Formula	Symmetry	Case	Method	Remark	Result
double perovskite Ba₂ZnMoO₆(110) surface	-	11.6 Å thick	DFT (PBE)	-	average nearest-neighbour interatomic distance 2.104 Å; distance between the top and bottom atomic planes of the slab 11.24 Å; separation of the closest pair of atoms 1.777 Å
WMoO₆	Amm2, no. 38	2D slab, 1L	DFT-LDA	doubtful	electron affinity χ 8.9 eV